tetragonal NbPd2Al (#123) / HISS / lowest optical phonon frequency at Γ (imaginary shown as negative): 117.5 cm-1